YS2 (yttrium disulfide) [Immm, No. 71]
functional: r2SCAN
formation energy: -1.98 eV/atom

As3Se2 [R-3m, No. 166]
functional: optB86b-vdW
formation energy: 0.05 eV/atom